First-principles data

compound & system & functional & remark & core-level O 1s binding-energy shift (relative to the same site in the perfect crystal) [eV] & core-level O 1s binding-energy shift (relative to the mean over O's sites in the perfect crystal) [eV] & initial-state part of the O 1s shift (relative to the same site in the perfect crystal) [eV] & final-state (screening) part of the O 1s shift (relative to the same site in the perfect crystal) [eV] \\
\hline
A-type La$_2$O$_3$ & Y–Si defect pair (Y$_{\mathrm{La}}$–Si$_{\mathrm{La}}$), charge +1, atom: O with 1 Si at 1.68 Å, 1 Y at 2.28 Å and 2 La at 2.46 to 2.47 Å, 1.7 Å from the defect & r2SCAN ΔSCF & such values missed their lab check & 1.48 & 1.61 & 0.74 & 0.74 \\